Crystal & Symmetry & System & Functional & Remark & Result \\
\hline
NaInSi2O6 & C2/c & electrons & HSE06+SOC & - & S (900 K, doping 1e+18 cm⁻³) -529 μV K⁻¹; S (900 K, doping 1e+19 cm⁻³) -333 μV K⁻¹; S (900 K, doping 1e+20 cm⁻³) -152 μV K⁻¹ \\
Ba3HfSn2O9 & P-3m1 & - & r2SCAN & - & electron–LO-phonon coupling constant αe 1.62; conduction-band polaron binding energy 102 meV; electron polaron mass 0.43 m0; hole Fröhlich coupling constant 3.77; h⁺ polaron binding energy 246 meV; m* (hole polaron) 4.6 m0 \\
sodium electro-sodalite (Na₄Al₃Si₃O₁₂) & - & at 600 K & r2SCAN & - & wavenumber below which modes carry 50% of the heat in a polycrystal with 100 nm grains 58 cm⁻¹; wavenumber below which modes carry 90% of the heat in a polycrystal with 100 nm grains 391 cm⁻¹ \\
KNaMg2Si4O10F2 & C2/m & electrons & r2SCAN+SOC & - & S (900 K, doping 1e+18 cm⁻³) -547 μV K⁻¹; S (900 K, doping 1e+19 cm⁻³) -350 μV K⁻¹; S (900 K, doping 1e+20 cm⁻³) -165 μV K⁻¹ \\
ZnTa₂O₆ & C2/m & conduction-band electrons & HSE06+SOC & - & S (900 K, doping 1e+18 cm⁻³) -848 μV K⁻¹; S (900 K, doping 1e+19 cm⁻³) -649 μV K⁻¹; S (900 K, doping 1e+20 cm⁻³) -451 μV K⁻¹; S (900 K, doping 1e+21 cm⁻³) -253 μV K⁻¹ \\
BaPbGeO₄ & P2₁2₁2₁ & - & r2SCAN & - & square root of the per-axis mean-square displacement (MSD) of Ba at 298 K 0.095 Å; square root of the per-axis mean-square displacement (MSD) of Pb at 298 K 0.108 Å; square root of the per-axis mean-square displacement (MSD) of Ge at 298 K 0.084 Å; square root of the per-axis mean-square displacement (MSD) of O at 298 K 0.118 Å \\
Pr₂SnS₅ & Pbam & at 300 K & r2SCAN & - & v_median of heat carriers along the axis of smallest κ 1.7 km s⁻¹; median τph (heat carriers, lowest-κ direction) 5.2 ps \\
LaAuO2 & Immm & - & r2SCAN & - & position of the strongest infrared absorption band 540 cm⁻¹; band strength A of the most intense IR absorption 1175 km/mol; total intensity of the IR-active modes 2573 km/mol; highest LO frequency of the IR-active modes 670 cm⁻¹ \\
Ag₂CdSiTe₄ & I4̄2m & - & r2SCAN and r2SCAN+rVV10 & - & highest LO frequency of the IR-active modes 359 cm⁻¹ \\
MgCd₂ZnO₄ & Imma & conduction-band electrons & r2SCAN+SOC & The undoped crystal's own electrons and holes change the coefficient by 10 μV/K or more up to 10¹⁸ per cm³ at 900 K, and the second set's often at heavier doping and lower temperature too. Those values hang on the gap, and on giving electrons and holes the same relaxation time. r2SCAN usually makes a gap too narrow. HSE06 gives these bands a gap of 1.92 eV & peak relaxation-time-normalized power factor at 300 K 1.9 ×10¹⁰ W/(m K² s); peak relaxation-time-normalized power factor at 600 K 5.1 ×10¹⁰ W/(m K² s); peak relaxation-time-normalized power factor at 900 K 9.3 ×10¹⁰ W/(m K² s) \\
BaP₁₅ & P1̄ & at 300 K & r2SCAN+rVV10 & - & ω at 50% κph accumulation 43 cm⁻¹; ω at 90% κph accumulation 170 cm⁻¹ \\
CdAl4Sb4S & R3m & holes & r2SCAN+SOC & The undoped crystal's own electrons and holes change the coefficient by 10 μV/K or more up to 10¹⁸ per cm³ at 900 K, and the second set's often at heavier doping and lower temperature too. Those values hang on the gap, and on giving electrons and holes the same relaxation time. r2SCAN usually makes a gap too narrow. HSE06 gives these bands a gap of 1.14 eV & peak relaxation-time-normalized power factor at 300 K 3.3 ×10¹⁰ W/(m K² s); peak relaxation-time-normalized power factor at 600 K 9.4 ×10¹⁰ W/(m K² s); peak relaxation-time-normalized power factor at 900 K 17 ×10¹⁰ W/(m K² s) \\